zinc-blende SiGe (space group F4̄3m) was studied in DFT (PBEsol), where its energy per atom referenced to the I4̄m2 structure equals -209.5 meV/atom.